Computed values

r2SCAN predicts that Mg at the Σ9 (221)[1-10] symmetric tilt grain boundary in fcc Rh (substituting for Rh, 2.31 solute atoms per nm²) has a shortest Mg-Rh distance of 2.69 Å, a Bader charge of the Mg solute of 1.62 e and an expansion normal to the boundary, relative to the clean one of 0.02 Å.